First-principles data

Formula; Symmetry; Theory; Result
Pu4BiSb3; Pm-3m; PET-OMat-S (machine-learned potential); "arithmetic mean of the Voigt and Reuss shear moduli 28.21 GPa; modulus of elasticity (Hill average) 70.93 GPa; Γ-point frequency of the computational cell's topmost phonon branch 132.1 cm^-1; mixing energy relative to PuBi and PuSb in the Fm-3m structure 5.942 meV atom⁻¹; ν_H 0.257; longitudinal sound velocity v_l (polycrystalline) 2.895 km/s"
Hf2Ti2BiSb; I4mm; SevenNet-0 (machine-learned potential); "arithmetic mean of the Voigt and Reuss shear moduli 19.16 GPa; modulus of elasticity (Hill average) 54.42 GPa; elastic modulus C11 109.5 GPa; elastic modulus C12 104.0 GPa; elastic modulus C13 113.6 GPa; elastic modulus C33 200.4 GPa"
Hf2CoGe2; P4/mbm; MACE-MPA-0 (machine-learned potential); "arithmetic mean of the Voigt and Reuss shear moduli 59.46 GPa; modulus of elasticity (Hill average) 157.2 GPa; elastic modulus C11 162.2 GPa; elastic modulus C12 135.1 GPa; elastic modulus C13 129.2 GPa; elastic modulus C33 233.5 GPa"
gamma-H4NI; -; HSE06+D3; "arithmetic mean of the Voigt and Reuss shear moduli 7.13 GPa; modulus of elasticity (Hill average) 17.77 GPa; elastic modulus C11 22.74 GPa; elastic modulus C12 12.38 GPa; elastic modulus C13 4.36 GPa; elastic modulus C33 19.49 GPa"